First-principles data

r2SCAN molecular dynamics run on (111) face of silicon with one chlorine atom bonded to each outermost atom, one impact of a neutral 25 eV Ar atom, incident along the normal, on a line that passes 1.72 Å from Cl 2.1 Å above the top and 1.72 Å from Si at the top, slab at 0 K, depths below the host's highest atom, negative above it (remark: one trajectory, not a mean) finished: depth of the projectile (at 40.6 fs) = -1.50 Å, depth of the projectile (at 49.3 fs) = -0.89 Å, depth of the projectile (at 53.8 fs) = -0.69 Å, depth of the projectile (at 77.1 fs) = -0.77 Å, depth of the projectile (at 120.6 fs) = -2.03 Å, depth of the projectile (at 174.6 fs) = -3.84 Å
G0W0@ωB97X-D3(BJ)//ωB97X-D3(BJ) run on gaseous TaF5(CO), name: carbonylpentafluorotantalum (remark: not checked against measurements) finished: binding energy of occupied level 7 (counted from the highest, with levels of like energy grouped) = 17.8 eV, binding energy of occupied level 8 (counted from the highest, with levels of like energy grouped) = 18.2 eV, binding energy of occupied level 9 (counted from the highest, with levels of like energy grouped) = 18.6 eV, binding energy of occupied level 10 (counted from the highest, with levels of like energy grouped) = 21.4 eV, binding energy of occupied level 11 (counted from the highest, with levels of like energy grouped) = 36.1 eV, binding energy of occupied level 12 (counted from the highest, with levels of like energy grouped) = 37.1 eV
HSE06 ΔSCF run on a-SiO2/a-InGaZnO4 stack (model 2), O atom (bonded to 1 Zn at 1.91 Å and 2 In at 2.10 to 2.23 Å; 2.7 Å from the defect's centre; 1.5 Å into the amorphous InGaZnO4 from the interface) at Cu on Ga's site with added H (charge 0; spin moment 1 μB; 3.6 Å into the amorphous InGaZnO4 from the interface) in a stack (remark: atoms' shifts narrowly missed their lab check; one small model of the interface; the mean of any spin-split line; a lower structure may be missing) finished: core-level O 1s binding-energy shift (relative to the same atom without the defect) = -0.58 eV
PBEsol on rescaled r2SCAN geometries run on Mo3Si (#223), Br interstitial defect (Br_i), under 1 bar of Br2, if no compound forms (remark: not checked against measurements; the small cell strains the interstitial, raising its energy) finished: log10 of the solubility in Br atoms per host atom (100 °C) = -133.1, log10 of the solubility in Br atoms per host atom (400 °C) = -76.0, log10 of the solubility in Br atoms per host atom (800 °C) = -49.4
r2SCAN+rVV10 run on H2S/zb-ZnS(110) (one molecule per top-layer Zn, 1/3 dissociated into SH and H), gain peak (mostly the symmetric S-H stretch of hydrogen-bonded SH2 bonded to Zn) in the infrared difference spectrum (after less before, reacting groups only, field normal to the surface, 20 cm-1 line width) of the step S-H* + MoO2Cl2 → S-MoO2Cl* + HCl, 1.2 nm² cell (remark: the product may have lower forms) finished: harmonic wavenumber = 2370 cm-1
LAK ΔSCF on r2SCAN geometries run on a-In-Zn-O (cation ratio In:Zn = 5:1), O atom (neighbours Zn at 2.02 Å (which has 5 O), In at 2.14 Å (6 O), In at 2.24 Å (5 O), In at 2.29 Å (5 O)), defect-free, quenched sample 4 (remark: not checked against measurements; a learned potential made the glass) finished: core-level O 1s binding-energy shift (relative to its element's mean in the defect-free film) = 0.38 eV
binary-encounter-Bethe (BEB) theory on G0W0 levels//ωB97X-D3(BJ) run on gaseous MoCl5(NHMe), name: pentachloro(methylamido)molybdenum (remark: not checked against measurements) finished: total electron-impact ionization cross section at 100 eV = 27.2 Å², total electron-impact ionization cross section at 200 eV = 21.1 Å², total electron-impact ionization cross section at 500 eV = 12.1 Å², total electron-impact ionization cross section at 1000 eV = 7.29 Å²
r2SCAN+rVV10 run on clean (10-10)-oriented GaN surface, N atom (bonded to 2 C, and to Ga of the surface) of intact adsorbed pyridine, coverage 1.01 per nm² finished: bond length N-C = 1.34 Å, bond length N-Ga (to the surface) = 2.07 Å, height above the adsorbate-free surface's top heavy atom = 2.0 Å
HSE06 on r2SCAN+rVV10 geometries run on (Y, H)-codoped Pbcn Hf0.5Zr0.5O2 with 3.12% of the cations replaced by Y and 1.56% of the anions by H, stress-free, one quasi-random Zr16Hf15YO63H cell (remark: not checked against measurements) finished: energy relative to the polar Pca21 phase = 33.1 meV per formula unit
rev-vdW-DF2 run on reaction Ru(cymene)(tmm)* → Ru(cyclo[C(CH(CH3)2)CHCHC(CH2)CHCH])(tmm)* + H* on Ru(0001) precovered with 3.8 NH per nm², 1.59 nm² cell, cymene: p-cymene, tmm: trimethylenemethane (remark: this method missed its lab check on clean surfaces' barriers; any barrier to entering the layer is left out) finished: energy of the transition state relative to the gas-phase reactant = -0.71 eV
harmonic transition-state theory on optB88-vdW//rev-vdW-DF2 run on cleavage of SiH2I2* into SiHI2* and H* on CoSi(100) with Co/Si termination and 1.9 preadsorbed Cp per nm², 1.56 nm² cell (remark: the same calculation in rev-vdW-DF2 missed its lab check on clean surfaces' barriers; it may split as it lands) finished: log10 of the forward rate constant in s⁻¹ (200 °C) = 9.4, log10 of the forward rate constant in s⁻¹ (300 °C) = 10.1, log10 of the forward rate constant in s⁻¹ (400 °C) = 10.6
r2SCAN+rVV10 on rev-vdW-DF2 geometries run on unfunctionalized RuO2(110), ordered monolayer of the amine C8H19N (R-NH2 → RNH2*, R = octyl), 2.55 molecules per nm², 1 per cell (remark: not checked against measurements; r2SCAN+rVV10's magnetism here may be an artefact; without spin, though the layer may be magnetic) finished: reaction energy per molecule (from the uncoated surface and the gas, negative if favourable) = -2.86 eV